{"formula": "cesium bismuth bromide perovskite", "case": "[1-100] axis strained uniaxially by +3%", "experiment": "Cs3Bi2Br9 (P-3m1): band gap = 2.56 eV (undoped)", "xc": "PBE+D4", "theoretical smallest direct gap [eV]": 2.455}
{"formula": "MgSe2Zn", "sg": "R3m", "case": "[0001] axis strained uniaxially by +3%", "xc": "DFT (PBEsol)", "lattice constant a [Å]": 4.051, "lattice constant c [Å]": 20.74, "density [g/cm³]": 4.184, "mean distance to the nearest neighbour [Å]": 2.489, "shortest distance from Mg to its first shell of neighbours [Å]": 2.540, "longest distance from Mg to its first shell of neighbours [Å]": 2.620}
{"formula": "CoPt3Si4", "sg": "Pm", "xc": "PET-OMat-S (machine-learned potential)", "bulk modulus [GPa]": 181}
{"formula": "CN5Zr6", "sg": "P2/m", "xc": "PET-OMat-S (machine-learned potential)", "remark": "without LO-TO splitting", "top optical phonon [cm-1]": 578}